We ran GGA-PBEsol on rhombohedral MgZn3S2Te2 (space group R3m, No. 160) and found that its calculated smallest valence-to-conduction band gap at the same k-point is 0.377 eV.